formula, case, method, remark, result
bare Cu(100), "reaction C5H14NSi* → CH2* + C4H12NSi* at a full inhibitor layer of (dimethylamino)trimethylsilane (bound by SiMe3(NMe2) → SiC5H14N* + ½ H2; 2.0 per nm²), 1.01 nm² cell", transition-state theory on r2SCAN+rVV10, this method missed its lab check on layers' densities and losses; an unconfirmed saddle; the products may lie far above their lowest places; with estimated vibrations, log10 of the reverse rate constant in s⁻¹ (250 °C) 12.7
clean W(110), "reaction C4H9S* + H2 → BuSH + H* at a full inhibitor layer of butanethiol (bound by BuSH → C4H9S* + ½ H2; 6.1 per nm²), 1.48 nm² slab cell, gas phase at 10 Pa", transition-state theory on rev-vdW-DF2//r2SCAN+rVV10, r2SCAN+rVV10 missed its lab check on layers' densities and losses; a higher saddle may lie on the way; a lower path may exist, log10 of the reverse rate constant in s⁻¹ (250 °C) 12.4; log10 of the reaction probability per collision (250 °C) -17.4
clean Ru(0001), "reaction Ru(acac)3 → C15H20O6Ru* + H* (by C-H scission; Ru(acac)3 = tris(acetylacetonato)ruthenium), 1.57 nm² slab cell, gas phase at 10 Pa", transition-state theory on optB88-vdW//r2SCAN+rVV10, r2SCAN+rVV10 missed its lab check on sticking probabilities, log10 of the reverse rate constant in s⁻¹ (250 °C) 5.6; log10 of the reaction probability per collision (250 °C) 0.0
TiN(100) (clean surface), "reaction MoO2Cl2 → MoO2Cl* + Cl* at a full inhibitor layer of pyridine (bound by pyridine → C5H4N* + ½ H2; 4.5 per nm²), 1.78 nm² slab cell, gas phase at 10 Pa", transition-state theory on rev-vdW-DF2//r2SCAN+rVV10, "not checked against measurements; from a constrained structure, not a true saddle; the top may be a constrained point on the way into the layer; with estimated vibrations", log10 of the reverse rate constant in s⁻¹ (400 °C) 4.3